{"formula": "amorphous Si3N4, surface groups: 4.3 NH2/nm² + 4.3 NH/nm²", "case": "reaction N-H* + MoCl5 → N-MoCl4* + HCl at a full inhibitor layer of dichlorodimethylsilane (bound by SiMe2Cl2 + H* → SiC2H6Cl* + HCl; 2.6 per nm²), less one molecule per cell,, A = 1.16 nm² per cell", "xc": "r2SCAN+rVV10", "remark": "one patch of a glass that a learned potential made; the slab has a lower form", "Bader charge of the reacting N atom at the transition state [e]": -1.56, "Bader charge of the reacting H atom at the transition state [e]": 0.43, "Bader charge of the reacting Mo atom at the transition state [e]": 2.15, "Bader charge of the reacting Cl atom at the transition state [e]": -0.58}
{"formula": "clean GaN (11-20) facet", "case": "reaction In(CH3)3(g) → In(CH3)2* + CH3* (dissociative adsorption; In(CH3)2 goes to the N atom and CH3 to the Ga atom) at two bonded surface atoms (bare Ga and bare N), A = 1.14 nm² per surface cell", "xc": "r2SCAN+rVV10", "Bader charge of the reacting N atom at the transition state [e]": -1.64, "Bader charge of the reacting Ga atom at the transition state [e]": 1.61, "Bader charge of the reacting In atom at the transition state [e]": 1.36, "Bader charge of the reacting C atom at the transition state [e]": -0.47}